trigonal FePtNi (space group P3m1, No. 156), biaxially strained by +1% in the (0001) plane by LDA → net moment 1.23 μB/atom
RuNb3O8 (space group Immm) by PBEsol → density of states within about 0.4 eV of the Fermi level 0.270 states/eV per atom
Al2S3 (space group R-3c), +1.5% biaxial strain in the (0001) plane by PET-MAD-S 1.6 (machine-learned potential) → lowest optical phonon at the zone centre (negative if imaginary) 166.0 cm⁻¹
Ge2MnSe4, isolated sheet by LDA → density of states within about 0.2 eV of the Fermi level 0.365 states/eV per atom, spin polarisation near the Fermi level -66.94 %, largest spin moment on one atom 2.608 μB
tetragonal Co4NiSi10 (space group I4/mmm, No. 139) by PBEsol → lattice constant a 3.761 Å, lattice constant c 26.63 Å, density 5.072 g/cm³, mean distance to the nearest neighbour 2.293 Å
rhombohedral NbMoS4 (space group R3m, No. 160) by LAK → calculated band gap 0.00 eV
triclinic ScInSiGeO7 (space group P1, No. 1), biaxially strained by +1.2% in the (001) plane by PBE → mean electron mass 0.44 m_e
TiTaRu2 (space group Fm-3m) by PBE → bulk modulus 235 GPa
Mn6GaBi (space group P-6m2) by PBE → density of states within about 0.2 eV of the Fermi level 0.930 states/eV per atom, spin polarisation near the Fermi level -3.60 %, largest spin moment on one atom 1.900 μB
rhombohedral ordered Ga0.2Al0.8As (space group R3m, No. 160), +2.4% uniaxial strain parallel to [0001] by PET-OMat-S (machine-learned potential) → energy relative to the unstrained cell 5.212 meV/atom, uniaxial stress, positive in tension 2.918 GPa
orthorhombic Sc3BAl2N6 (space group Amm2, No. 38) by PET-MAD-S 1.6 (machine-learned potential) → lowest optical phonon at the zone centre (negative if imaginary) -657.3 cm⁻¹
orthorhombic MgZn2O3 (space group Cmc21, No. 36) by RPBE → mean electron mass 0.25 m_e
cubic Ru3Pt (space group Pm-3m, No. 221) by LDA → density of states within about 0.2 eV of the Fermi level 0.960 states/eV per atom, mean Fermi velocity 6.312 10⁵ m/s
cubic Ta2C (ditantalum carbide) (space group Fd-3m, No. 227) by PET-OMat-S (machine-learned potential) → energy of formation -0.52 eV/atom; vs lab value: Ta2C (P-3m1): formation enthalpy -51 kcal/mol (298 K)
Ta3VS10 (space group Amm2) by AM05 → energy of formation -0.47 eV/atom
zeta′-Ag2Ga by PBEsol → energy of formation -0.08 eV/atom